DFT results

[r2SCAN] NiPo (P6_3/mmc, No. 194): E_f = 0.04 eV per atom
[r2SCAN] Ac3Pt4Si2 (C2/m, No. 12): E_f = -1.19 eV per atom
[r2SCAN] La4PtSn8 (Pmm2, No. 25): E_f = -0.78 eV per atom
[r2SCAN] Y2Au4Al (R-3m, No. 166): E_f = -0.80 eV per atom
[r²SCAN+U] ZnTiV(PO4)3 (Cc, No. 9): E_f = -2.59 eV per atom
[r2SCAN] Co2AgAl3 (P4/mmm, No. 123): E_f = -0.36 eV per atom
[r²SCAN+rVV10] Ba5P3H (P63/mcm): E_f = -1.19 eV per atom
[r²SCAN+rVV10] Fr5NbO4F2 (Amm2): E_f = -2.49 eV per atom
[r2SCAN] Mg2Hf3Ag2 (Cmmm, No. 65): E_f = -0.03 eV per atom
[r²SCAN+rVV10] RbK(NH2)2 (Pm, No. 6): E_f = -0.44 eV per atom
[r²SCAN+rVV10] Ba11Cd6Sb12 (C2/m, No. 12): E_f = -1.04 eV per atom
[r2SCAN] YMgRh2 (P4/mmm, No. 123): E_f = -0.70 eV per atom
[r2SCAN] Hf4MnIr3 (I4/mmm): E_f = -0.78 eV per atom
[r2SCAN] Hf2Pt2InSb (I-42d): E_f = -1.04 eV per atom
[r2SCAN] KNaSn2F6 (R3, No. 146): E_f = -2.63 eV per atom
[r2SCAN] Cu2Au4GaSb (R-3m, No. 166): E_f = 0.03 eV per atom
[r2SCAN] La3Ni3Si7 (Amm2, No. 38): E_f = -0.77 eV per atom
[r²SCAN+U] AgCoPdO4 (Imma, No. 74): E_f = -0.74 eV per atom
[r2SCAN] BaLa2Mg2In2 (R-3m, No. 166): E_f = -0.39 eV per atom
[r2SCAN] La4CuGa (P2_1/m, No. 11): E_f = -0.26 eV per atom
[r2SCAN] Hf3InP (Cmcm, No. 63): E_f = -0.68 eV per atom
[r²SCAN+U] MgMnV4O12 (C2, No. 5): E_f = -2.44 eV per atom
[r2SCAN] Mg16ZnAl12 (I-43m): E_f = 0.01 eV per atom
[r2SCAN] Sr2InPuO6 (P2_1/c, No. 14): E_f = -2.87 eV per atom